Calculated properties

* Cd6Se5S (P31m): PET-OMat-S+D3(BJ) (machine-learned potential) energy of mixing from CdS and CdSe in the P63mc structure 1.361 meV/atom
* Cd3Se2S (Cmc21): B3LYP (remark: doubtful: it includes the strain energy of another functional's geometry) energy of mixing from CdS and CdSe in the P63mc structure 2.743 meV/atom